Calculated properties

wurtzite InP (P63mc), (11-20) surface, 8.4 Å film; Vashishta (force field); surface energy: 0.5 J/m^2; vs measured: InP (F-43m): surface energy = 0.86 J/m² (single crystal, (110) face, indentation bend fracture)
PbSnOF₂ (Pmmn, no. 59), (1 0 0) slab, 15.9 Å thick film; PBEsol; surface energy: 0.3 J/m^2
titanium(III) nitride (P6₃/mmc, no. 194), (101̄0) slab, 10.1 Å thick film; PBEsol; surface energy: 2.5 J/m^2
Bi₂Sb₂S₃Te₃ (Cm, no. 8), (0 1 0) slab, 8.3 Å thick film; r2SCAN (remark: doubtful: it includes the strain energy of another functional's geometry); surface energy: 0.2 J/m^2
CdSbS2Br (C2/m), (010) surface, 5.9 Å film; r2SCAN+D3(BJ) (remark: doubtful: it includes the strain energy of another functional's geometry); surface energy: 0.7 J/m^2
NaPd₃ (I4/mmm, no. 139), (1 0 0) slab, 5.9 Å thick film; PET-OMat-S (machine-learned potential); surface energy: 0.9 J/m^2
Cd₂ZnS₂Se (Imm2, no. 44), (1 0 0) slab, 8.1 Å thick film; PBE+D3(BJ) (remark: doubtful: it includes the strain energy of another functional's geometry); surface energy: 0.5 J/m^2
TaMo₂ (Fmmm, no. 69), (1 1 0) slab, 5.3 Å thick film; PBE; surface energy: 3.0 J/m^2
HfPd₂ (I4/mmm, no. 139), (1 1 0) slab, 7.3 Å thick film; PBE; surface energy: 1.5 J/m^2
HfZr2N3 (P-3m1), (10-10) surface, 5.6 Å film; MACE-MPA-0 (machine-learned potential); surface energy: 2.3 J/m^2
AuGa (Pnma, no. 62), (0 0 1) slab, 12.7 Å thick film; PBEsol; surface energy: 1.1 J/m^2
hcp elemental cadmium, (0001) slab, 13.2 Å thick film; RPBE; surface energy: 0.1 J/m^2; vs measured: Cd (phase not stated): mean surface energy = 0.67 J/m² (573 K)
β-Ga2O3 (C2/m), (100) surface, 6.1 Å film; SevenNet-l3i5 (machine-learned potential); surface energy: 0.4 J/m^2
HfZrC₂ (P4/mmm, no. 123), (1 1 0) slab, 11.5 Å thick film; PET-OMAD-S (machine-learned potential); surface energy: 1.9 J/m^2
tetragonal indium(II) telluride (I4/mcm, no. 140), (1 0 1) slab, 8.3 Å thick film; PBE; surface energy: 0.3 J/m^2
fluorite-type nickel disilicide, (1 1 1) slab, 12.4 Å thick film; PET-MAD-S 1.6 (machine-learned potential); surface energy: 1.3 J/m^2